Task: estimate the rev-vdW-DF2 result for V₂Se (space group P4/nmm).
Answer: electronic density of states near the Fermi level (within about 0.4 eV) 0.793 states/eV per atom

Q: What does DFT-r2SCAN give for Ba-site La (LaBa) in Ba₂AuSb (space group P4/mmm) (1 in 16)?
A: The lattice parameter a is 5.750 Å, the c is 4.245 Å, the mean distance between the dopant and its 8 nearest neighbours is 3.320 Å and the change in average atomic volume is -1.006 %.

Q: What does DFT-r2SCAN give for neutral Ru on the Ti site (RuTi) (site 3 of 3) in Ti₃Ta₂NbRu₆ (space group I4mm) (24-atom cell)?
A: The average nearest-neighbor outward relaxation at the defect site is 0.075 Å and the largest atomic shift in the host crystal is 0.269 Å.

Task: estimate the MACE-MPA-0 (machine-learned potential) result for a neutral vacancy on the P sublattice (VP) (4-fold site) in Sr₃Ag₂Zn₂P₄ (space group P3̄m1) (33-atom cell, from the pure elements).
Answer: E_f 2.48 eV